Simulation summary

Within DFT (r2SCAN), RbPbLu4Te4 [R-3m] is found to have a shear modulus of elasticity of 27 GPa and a Young's modulus (Y) of 67 GPa.
AgBAs2S5 [P2] was studied in DFT (r2SCAN), where its ΔE_f equals -0.16 eV/atom.
Tb3Mg11Ru2 [P4/mmm] was studied in DFT (r2SCAN), where its mass density equals 4.36 g/cm^3, its signed distance to the hull of all other phases (positive above) equals 26 meV atom⁻¹ and its D(E_F) equals 0.42 per eV per atom.
beta-NaFeO2-type cadmium germanium nitride was studied in DFT (r2SCAN), where its total magnetic moment per atom equals 0.00 μB per atom.